DFT results

Within PET-OMAD-S (machine-learned potential), CsCl-type CsI (Pm3̄m, no. 221) (under 0.5 GPa) is found to have a longitudinal wave velocity of the polycrystalline aggregate of 2.354 km/s, a polycrystalline shear wave velocity of 1.356 km/s and an elastic Debye temperature θD of 127.0 K. Experimentally, CsI (CsCl structure, Pm-3m) at ambient pressure has a longitudinal speed of sound of 2.212 km/s (polycrystal, derived from elastic constants and density, VRH average). Experimentally, CsI (CsCl type, Pm-3m) at ambient pressure has a transverse speed of sound of 1.276 km/s (286 K, Hill average of single-crystal elastic constants, ultrasonic pulse) and a Debye temperature of 127 K (298 K).
Within hybrid DFT (HSE06), tetragonal ScPt₂Ga (I4/mmm, no. 139) is found to have a computed electronic band gap of 0.0 eV.
Cs2Cd2SPo2 (C2/m) (+2% uniaxial strain along [001]) was studied in DFT (r2SCAN) (remark: without LO-TO splitting), where its highest-frequency Γ mode without LO–TO splitting equals 312 cm⁻¹.
rhombohedral CaLa₂Ir (R3m, no. 160) was studied in DFT-PBEsol, where its formation energy from the elements equals -0.4 eV/atom.